| Compound | Space group | Case | Functional | Remark | Result |
|---|---|---|---|---|---|
| InGaZnO4 | P2/m | Sn on Ga's site next to interstitial O, Ga and Zn ordered in rows, charge -1, Cs symmetry, local vibrational mode: the 2nd highest of 2 found about its light atoms, mainly a stretch of Sn-O | PBEsol at r2SCAN's lattice | its lab check passed, but had no case like this; further local modes may be missing | ν_harm 707 cm^-1 |
| B2H6 on an unpassivated Si(100) wafer surface, p(2×2) with buckled dimers | - | intact molecule, surface coverage 0.85 nm^-2 | ωB97M-V//r2SCAN+rVV10 | the same calculation in r2SCAN+rVV10 missed its lab check; at best metastable, as a reacted form is lower in r2SCAN+rVV10 | energy of adsorption, negative when adsorption is favorable -0.48 eV |
| a-HfO2 with a surface OH coverage of 6.7 per nm² | - | reaction O-H* + BuCN → O-(BuCN·H)* (BuCN = pentanenitrile), 1.19 nm² supercell | optB88-vdW//r2SCAN+rVV10 | r2SCAN+rVV10 missed its lab check on barriers; one patch of a glass that a learned potential made | energy barrier with respect to the adsorbed state 1.45 eV; transition-state energy referenced to the reactants at infinite separation 0.25 eV |
| amorphous In-Ga-Zn oxide (In:Ga:Zn = 10:1:1) | - | O atom (bonded to 4 In; 3.68 Å from the defect) at interstitial H (charge -1; as a hydroxyl; nearest metals In at 2.6 Å, Ga at 2.7 Å, In at 2.7 Å, In at 2.7 Å and In at 2.8 Å) | LAK on r2SCAN geometries | such values missed their lab check; a learned potential made the glass; it may ionize in a larger cell; metals trap two of the electrons, and in HSE06 such forms are almost never as stable as charge +1 | electric quadrupole coupling constant C_Q of the O-17 nucleus 1.87 MHz |
| fluorine on oxygen's site in a stack of monoclinic ZrO2(010) sandwiched between TiN(001) electrodes with 5.5 more oxygen atoms per nm² | - | 10.0 angstrom from the electrode's outer atomic plane at interface no. 1, inside monoclinic ZrO2, bonding partners 3 Zr, 9.2×10¹³ per square centimetre | LAK | one site in one model | defect charge state in electronic equilibrium with the electrode 1 e; number of electrons donated to the metal gate by the defect, Bader partitioning 0.37; net Bader charge of the F atom -0.82 e |
| amorphous In2O3 (a-In2O3) | - | In atom (bonded to 6 O; 2.87 Å from the defect) at interstitial H (charge -1; as a hydroxyl; nearest metals In at 2.6 Å, In at 2.7 Å, In at 2.8 Å, In at 2.9 Å and In at 2.9 Å) | r2SCAN meta-GGA | such values missed their lab check, which had only other elements; a learned potential made the glass; it may ionize in a larger cell; metals trap two of the electrons, and in HSE06 such forms are almost never as stable as charge +1; includes a lasting rearrangement of the glass | C_Q(¹¹⁵In) 135 MHz; EFG asymmetry parameter η 0.07 |
| H loss from cyclo[CH(O)CHCH2CHCHCH]* to the surface, giving cyclo[CH(O)CHCHCHCHCH]* + H*, on Ir(111) | - | - | r2SCAN+rVV10//rev-vdW-DF2 | the same calculation in rev-vdW-DF2 missed its lab check | barrier height from the adsorbed reactant to the transition state 0.66 eV |
| gas-phase negative ion formation via e⁻ + ScFCl2 → ScCl2⁻ + F | - | - | PBE0-D3(BJ)//ωB97X-D3(BJ) | not checked against measurements | 0 K thermochemical threshold energy 5.19 eV |
| gaseous GeClI3 | - | name: chlorotriiodogermane | ωB97M-V//ωB97X-D3(BJ) | not checked against measurements | AIE 9.35 eV; electron affinity E(optimized neutral) − E(optimized anion) 2.57 eV |
| ZnSe | - | Va(Se)-H(i), charge +1, C2v symmetry, local vibrational mode: the highest of 3, an asymmetric Zn-H-Zn stretch | r2SCAN meta-GGA | rough, as the stretch pulls hard on its neighbours | ν_harm 1150 cm^-1; harmonic vibrational frequency (64-site supercell, single k-point) 1149 cm^-1; harmonic frequency with the defect's H replaced by D 815 cm^-1 |
| Sb diffusion along the Σ5 (310)[001] symmetric tilt grain boundary in fcc Cu | - | - | RPBE | the same calculation in r2SCAN missed its lab check; may depend on the cell's width | activation energy difference relative to bulk diffusion, along the easiest direction -0.24 eV; effective boundary activation energy with segregation, Qgb + E_seg, minus the bulk activation energy (lowest-Q direction) -1.07 eV |
| oxygen vacancy in amorphous gallium–zinc oxide (Ga:Zn atomic ratio 5:1) | - | number of atoms: 174, sample index: 7 | DD-PBE0 + transition-state theory with r2SCAN prefactors | a learned potential made the glass; not checked against measurements; the highest saddle's energy is only estimated | log10 D (cm²/s) at 100 °C, EF at the CBM, with trapping in charge state 0 -43.4; log10 D (cm²/s) at 200 °C, EF at the CBM, with trapping in charge state 0 -34.5; log10 D (cm²/s) at 300 °C, EF at the CBM, with trapping in charge state 0 -28.6; log10 D (cm²/s) at 400 °C, EF at the CBM, with trapping in charge state 0 -24.5 |